First-principles data

## GaCo₂Ge₂ (P3̄m1), (0001) surface, 9.4-Å-thick slab
HSE06 results
near-Fermi-level density of states (DOS, window half-width ≈ 0.2 eV): 0.251 states/eV per atom

## CuAg (P4/mmm), (110) surface, 6.1-Å-thick slab
vdW-DF-C09 results
remark: doubtful
near-Fermi-level density of states (DOS, window half-width ≈ 0.2 eV): 0.264 states/eV per atom

## LaAlTa2O8 (Cm), neutral Ta vacancy (site 2 of 2), 48-atom cell
PBEsol results
calculated width of the largest electronic gap close to EF: 2.430 eV
calculated E_LUMO − E_HOMO: 0.765 eV

## Ga₄Pt₁₃Y₆ (Im3̄m), Ir-on-Pt substitution (6-fold site), on 1 of 26 sublattice sites
SCAN+rVV10 results
near-Fermi-level density of states (DOS, window half-width ≈ 0.4 eV): 0.294 states/eV per atom

## NiPtZr₂Ge₄ (Pm), Sb-on-Ge substitution (next to 2 Ni and 1 Pt), on 1 of 16 sublattice sites
r²SCAN results
remark: doubtful: it includes the strain energy of another functional's geometry
ΔE_sub: 0.2 eV

## ZnCd₅Se₆ (P3m1), neutral Se vacancy (site 1 of 6), 36-atom supercell
PBEsol results
calculated width of the largest electronic gap close to EF: 0.836 eV
calculated E_LUMO − E_HOMO: 0.836 eV

## ε-indium monoselenide, nanosheet, 1L
PBEsol+D3(BJ) results
ionisation energy: 6.0 eV

## Al3GaSe3S2 (Cm)
MACE-MPA-0 (machine-learned potential) results
ΘD (elastic): 314.8 K

## NbTa₅C₆ (P3̄m1), neutral Ta-on-Nb antisite defect, 48-atom supercell
PBEsol results
near-Fermi-level density of states (DOS, window half-width ≈ 0.4 eV): 0.297 states/eV per atom

## Zn₂PdTa (P4/mmm), (110) surface, 8.1-Å-thick slab
optB86b-vdW results
near-Fermi-level density of states (DOS, window half-width ≈ 0.2 eV): 0.644 states/eV per atom

## Cu₃AsS₄ (P4̄3m), neutral Cu vacancy, supercell size: 32 atoms, reference: pure elements
HSE06 results
remark: doubtful: it includes the strain energy of another functional's geometry
defect formation enthalpy ΔHf: 0.9 eV

## TiZrI₄, neutral I vacancy (site 2 of 4) in a sheet, supercell size: 36 atoms, reference: pure elements
r²SCAN results
defect formation enthalpy ΔHf: 2.6 eV